Calculated properties

1. rhombohedral InZnAsSe (R3m, #160): HSE06 hybrid DFT computed direct band gap 1.03 eV
2. monoclinic YTaP2O12S (Cc, #9): HSE06 hybrid DFT computed direct band gap 4.80 eV, bandgap calculated with spin–orbit coupling (SOC) 4.76 eV
3. monoclinic InNaSi2O6 (C2/c, #15): HSE06 hybrid DFT computed direct band gap 5.70 eV, bandgap calculated with spin–orbit coupling (SOC) 5.58 eV, density 4.11 g/cm3, decomposition energy ΔEd (compound minus competing phases) -13 meV per atom [experimental value: density = 4.13 g/cm³ (pyroxene, calculated from X-ray cell)]
4. RbEr2Cu3Se5 (Cmcm): HSE06 hybrid DFT (remark: 4f levels left out) computed direct band gap 2.24 eV, bandgap calculated with spin–orbit coupling (SOC) 1.99 eV
5. rhombohedral tin tungsten oxide (Sn3WO6) (R-3, #148): HSE06 hybrid DFT computed direct band gap 1.65 eV, density 7.05 g/cm3, decomposition energy ΔEd (compound minus competing phases) 141 meV per atom
6. rhombohedral CN (R-3m, #166): HSE06 hybrid DFT computed direct band gap 3.12 eV
7. triclinic strontium tungsten nitride (SrWN3) (P1, #1): HSE06 hybrid DFT computed direct band gap 2.22 eV, bandgap calculated with spin–orbit coupling (SOC) 1.93 eV
8. monoclinic Ga5As3Te3 (Cm, #8): HSE06 hybrid DFT computed direct band gap 0.84 eV, bandgap calculated with spin–orbit coupling (SOC) 0.70 eV